First-principles data

| formula | system | functional | remark | ¹⁷O isotropic hfcc [MHz] | smallest-magnitude principal value of the ¹⁷O hyperfine tensor [MHz] | principal ¹⁷O hyperfine coupling constant of intermediate magnitude [MHz] | principal ¹⁷O hyperfine coupling constant of largest magnitude [MHz] |
|---|---|---|---|---|---|---|---|
| amorphous InGaZnO4 of low density (5.24 g/cm³) | O atom (neighbours Ga at 1.93 Å (which has 4 O), Zn at 1.97 Å (4 O), Zn at 2.01 Å (4 O), In at 2.33 Å (4 O); 3.27 Å from the defect) at an O vacancy holding one H (charge 0; as H on metal; the missing O was bonded to 1 In, 1 Ga and 1 Zn; nearest metals Ga at 1.9 Å, Zn at 2.3 Å, In at 2.3 Å, Zn at 2.7 Å and In at 3.2 Å) | LAK on r2SCAN geometries | not checked against measurements; a learned potential made the glass; it may ionize in a larger cell; this form is never the stable one in HSE06 | -118 | -106 | -107 | -141 |